Calculated properties

1. bare W(110) slab, Ru atom (bonded to 4 C, and to 4 W of the surface) of intact adsorbed (benzene)(1,3-cyclohexadiene)ruthenium, adsorbed at a surface density of 0.88 × 10¹⁴ per cm²: RPBE ΔSCF on r²SCAN+rVV10 geometries (remark: its lab check passed, but had no case like this; partly dissociated, with a bond stretched by over 18%; its calibration, in a metal, may not carry over; less sure for a transition metal in a compound) core-level Ru 3d5/2 binding energy (from the Fermi level, calibrated to one measured line) 279.54 eV
2. bare Pt(111), Ru atom (bonded to 4 O) of intact adsorbed RuO4, coverage 0.94 per nm²: r²SCAN ΔSCF on r²SCAN+rVV10 geometries (remark: its lab check passed, but had no case like this; its calibration, in a metal, may not carry over; less sure for a transition metal in a compound) core-level Ru 3d5/2 binding energy (from the Fermi level, calibrated to one measured line) 282.82 eV